First-principles data

* Cs2Co2O5 (#166): r2SCAN+rVV10 magnetization M 0.0 μB/atom
* Na2CoO3 (#9): r2SCAN volume per atom 14 Å3/atom